[a collision-limit estimate on PBE0-D3(BJ)] gas-phase reaction [AlI3]2 → 2 AlI3 (remark: not checked against measurements): log10 k∞ (s⁻¹), upper bound, 200 °C = 6.1, log10 k∞ (s⁻¹), upper bound, 300 °C = 8.4, log10 k∞ (s⁻¹), upper bound, 400 °C = 10.1